{"formula": "Co2 Se4 V1", "sg": "C2/m", "xc": "r2SCAN", "relative change in magnetic moment per unit volumetric strain, (dM/M)/(dV/V)": 0.99, "incompressibility K [GPa]": 88.0}
{"formula": "As2 Fe1 V1", "sg": "Pmn2_1", "xc": "r2SCAN", "relative change in magnetic moment per unit volumetric strain, (dM/M)/(dV/V)": 0.83, "incompressibility K [GPa]": 122}
{"formula": "Ca1 Ge2 Sr2", "sg": "P4/mbm", "xc": "r2SCAN", "relative change in magnetic moment per unit volumetric strain, (dM/M)/(dV/V)": 0.16, "incompressibility K [GPa]": 37.4}
{"formula": "Nb2 Se2 Te4 W1", "sg": "R3m", "xc": "r2SCAN+rVV10", "relative change in magnetic moment per unit volumetric strain, (dM/M)/(dV/V)": 1.15, "incompressibility K [GPa]": 33.0}
{"formula": "HfMn4Al", "sg": "F-43m", "xc": "r2SCAN", "relative change in magnetic moment per unit volumetric strain, (dM/M)/(dV/V)": 2.09, "incompressibility K [GPa]": 81.0}
{"formula": "K1 O14 P4 Ru2", "sg": "P-1", "xc": "r2SCAN", "relative change in magnetic moment per unit volumetric strain, (dM/M)/(dV/V)": 0.06, "incompressibility K [GPa]": 69.9}
{"formula": "Ga1 Mn1 Pt1 Zn1", "sg": "I-4m2", "xc": "r2SCAN", "relative change in magnetic moment per unit volumetric strain, (dM/M)/(dV/V)": 0.52, "incompressibility K [GPa]": 143}
{"formula": "Ge1 N1 Sc4 Sn1", "sg": "Cmcm", "xc": "r2SCAN", "relative change in magnetic moment per unit volumetric strain, (dM/M)/(dV/V)": 0.90, "incompressibility K [GPa]": 95.5}
{"formula": "Fe3 Ni1 P4", "sg": "Pm", "xc": "r2SCAN", "relative change in magnetic moment per unit volumetric strain, (dM/M)/(dV/V)": 3.72, "incompressibility K [GPa]": 161}
{"formula": "Ag6MnGeS8", "sg": "F-43m", "xc": "r2SCAN", "relative change in magnetic moment per unit volumetric strain, (dM/M)/(dV/V)": 2.40, "incompressibility K [GPa]": 61.7}
{"formula": "CeOs4As12", "sg": "Im-3", "xc": "r2SCAN", "relative change in magnetic moment per unit volumetric strain, (dM/M)/(dV/V)": 1.67, "incompressibility K [GPa]": 145}
{"formula": "Co2 Rh1 Sc4", "sg": "R-3m", "xc": "r2SCAN", "relative change in magnetic moment per unit volumetric strain, (dM/M)/(dV/V)": 4.15, "incompressibility K [GPa]": 85.1}